Calculated properties

With G₀W₀@r2SCAN, we obtain for CaTi2O5 [Pmmn] a computed electronic energy gap Eg in the G0W0 approximation of 5.54 eV.